{"formula": "Ag1 Y5 Zn2", "sg": "Fmmm, orthorhombic", "case": "Cd-on-Zn substitution (Cd_Zn), 1/8 substitution", "xc": "r2SCAN meta-GGA", "substitutional energy [eV]": 0.23}
{"formula": "Mg1 O4 V2", "sg": "I4_1/amd, tetragonal", "case": "Bi-on-Mg substitution (Bi_Mg), 1/4 substitution", "xc": "r2SCAN+D3(BJ)", "remark": "not the ground state", "substitutional energy [eV]": 5.47}
{"formula": "B4 Fe1 Mn3", "sg": "Pm, monoclinic", "case": "Pt-on-Fe substitution (Pt_Fe), 1/4 substitution", "xc": "DFT (PBEsol)", "substitutional energy [eV]": 1.61}
{"formula": "rutile titanium dioxide", "case": "Y-on-Ti substitution (Y_Ti), 1/8 substitution", "xc": "vdW-DF3-opt1", "substitutional energy [eV]": 1.54}
{"formula": "niobium monosulfide", "sg": "P3m1, trigonal", "case": "Ce-on-Nb substitution (Ce_Nb), 1/18 substitution", "xc": "MACE-MPA-0 (machine-learned potential)", "substitutional energy [eV]": -0.54}
{"formula": "Ga2 N1 Sc6", "sg": "Fm-3m, cubic", "case": "Cd-on-Ga substitution (Cd_Ga), 1/8 substitution", "xc": "r2SCAN+SOC", "substitutional energy [eV]": 0.67}
{"formula": "BaPd3Ga4", "sg": "P4/mmm", "case": "Al substituting for Ga, 1 in 16", "xc": "r2SCAN meta-GGA", "substitutional energy [eV]": -0.19}
{"formula": "Br2 I4 Nb1 Rb2", "sg": "C2/m, monoclinic", "case": "Cl-on-I substitution (Cl_I) (3-fold site), 1/16 substitution", "xc": "HSE06 hybrid DFT", "remark": "doubtful: it includes the strain energy of another functional's geometry", "substitutional energy [eV]": -0.81}
{"formula": "Nb1 S8 Sn3", "case": "Zr-on-Nb substitution (Zr_Nb) in a sheet, 1/4 substitution", "xc": "r2SCAN+SOC", "remark": "doubtful: it includes the strain energy of another functional's geometry", "substitutional energy [eV]": -1.94}
{"formula": "Sr2AuGa4Ge3", "sg": "P-4m2", "case": "Hg substituting for Au, 1 in 4", "xc": "r2SCAN+SOC", "remark": "doubtful: it includes the strain energy of another functional's geometry", "substitutional energy [eV]": 0.57}
{"formula": "As1 In6 N2 P3", "sg": "P3m1, trigonal", "case": "Se-on-P substitution (Se_P) (site 1 of 3), 1/9 substitution", "xc": "PET-OMat-S (machine-learned potential)", "substitutional energy [eV]": -0.61}
{"formula": "titanium disilicide", "sg": "P3_212, trigonal", "case": "Bi-on-Ti substitution (Bi_Ti), 1/9 substitution", "xc": "DFT (PBEsol)", "substitutional energy [eV]": 5.07}
{"formula": "C1 Ta1 Ti3", "sg": "C2/m, monoclinic", "case": "N-on-C substitution (N_C), 1/6 substitution", "xc": "HSE06 hybrid DFT", "substitutional energy [eV]": -1.98}
{"formula": "CaWO4", "sg": "I41/a", "case": "Sn substituting for Ca, 1 in 8", "xc": "WC", "remark": "doubtful: it includes the strain energy of another functional's geometry", "substitutional energy [eV]": 5.18}
{"formula": "S5 Ta3", "sg": "P1, triclinic", "case": "Cl-on-S substitution (Cl_S) (site 7 of 10), 1/20 substitution", "xc": "DFT-LDA", "remark": "doubtful: it includes the strain energy of another functional's geometry", "substitutional energy [eV]": 0.32}
{"formula": "Ga2 La5 Ru3", "sg": "I2_13, cubic", "case": "Ge-on-Ga substitution (Ge_Ga), 1/8 substitution", "xc": "DFT (PBEsol)", "substitutional energy [eV]": -0.37}
{"formula": "huntite-type EuAl3B4O12", "case": "F-on-O substitution (F_O) (site 2 of 3), 1/24 substitution", "xc": "r2SCAN meta-GGA", "remark": "doubtful: the reference from which the result counts may be unsound", "substitutional energy [eV]": -1.08}
{"formula": "Co1 Ni1 Ti1 Zn1", "sg": "F-43m, cubic", "case": "Pt-on-Co substitution (Pt_Co), 1/8 substitution", "xc": "WC", "remark": "doubtful: it includes the strain energy of another functional's geometry", "substitutional energy [eV]": -0.75}
{"formula": "Nb4IrPd3Si4", "sg": "Pm", "case": "Ta substituting for Nb (site 3 of 4), 1 in 8", "xc": "vdW-DF2", "remark": "doubtful: it includes the strain energy of another functional's geometry", "substitutional energy [eV]": 0.29}
{"formula": "Ge1 Hf2", "sg": "I4/mcm, tetragonal", "case": "Ru-on-Hf substitution (Ru_Hf), 1/16 substitution", "xc": "HSE06 hybrid DFT", "substitutional energy [eV]": 1.41}
{"formula": "silver aluminum selenide", "sg": "P4_2/m, tetragonal", "case": "Cd-on-Al substitution (Cd_Al), 1/8 substitution", "xc": "r2SCAN meta-GGA", "substitutional energy [eV]": 2.32}
{"formula": "KC", "sg": "I41/acd", "case": "B substituting for C, 1 in 16", "xc": "HSE06 hybrid DFT", "substitutional energy [eV]": 2.44}
{"formula": "Fe1 Pd3", "sg": "P6_3/mmc, hexagonal", "case": "Co-on-Fe substitution (Co_Fe), 1/6 substitution", "xc": "AM05", "remark": "doubtful: it includes the strain energy of another functional's geometry", "substitutional energy [eV]": 0.61}
{"formula": "ZrSe2", "sg": "P63/mmc", "case": "Sb substituting for Se (site 2 of 2), 1 in 24", "xc": "DFT-LDA", "remark": "doubtful: it includes the strain energy of another functional's geometry", "substitutional energy [eV]": 1.88}
{"formula": "γ-MoC", "sg": "P-6m2", "case": "In substituting for Mo, 1 in 18", "xc": "r2SCAN+SOC", "remark": "doubtful: it includes the strain energy of another functional's geometry", "substitutional energy [eV]": 5.18}
{"formula": "Mn1 Pd9 Sc2", "sg": "P4/mmm, tetragonal", "case": "Lu-on-Sc substitution (Lu_Sc), 1/4 substitution", "xc": "DFT (PBEsol)", "substitutional energy [eV]": 0.00}
{"formula": "roquesite (copper indium sulfide)", "case": "As-on-Cu substitution (As_Cu), 1/8 substitution", "xc": "DFT (PBEsol)", "substitutional energy [eV]": 2.47}
{"formula": "alpha-Ti3C2Si", "case": "Sn-on-Si substitution (Sn_Si), 1/8 substitution", "xc": "HSE06 hybrid DFT", "remark": "doubtful: it includes the strain energy of another functional's geometry", "substitutional energy [eV]": 0.56}
{"formula": "calcite-type TiBO3", "sg": "R-3c", "case": "Zr substituting for Ti, 1 in 8", "xc": "OFR2", "remark": "doubtful: it includes the strain energy of another functional's geometry", "substitutional energy [eV]": -0.33}
{"formula": "Ge2 Ru2 Sr1", "sg": "I4/mmm, tetragonal", "case": "As-on-Ge substitution (As_Ge), 1/10 substitution", "xc": "DFT (PBEsol)", "substitutional energy [eV]": -0.55}
{"formula": "Cu2HfSe3", "sg": "P-1", "case": "Cl substituting for Se (next to 3 Cu and 3 Hf), 1 in 12", "xc": "MS-B86bl", "remark": "doubtful: it includes the strain energy of another functional's geometry", "substitutional energy [eV]": 1.12}
{"formula": "Hf1 S6 Ta1 Zr1", "case": "Br-on-S substitution (Br_S) (next to 1 Hf and 2 Zr) in a sheet, 1/18 substitution", "xc": "r2SCAN+rVV10", "remark": "doubtful: it includes the strain energy of another functional's geometry", "substitutional energy [eV]": -0.03}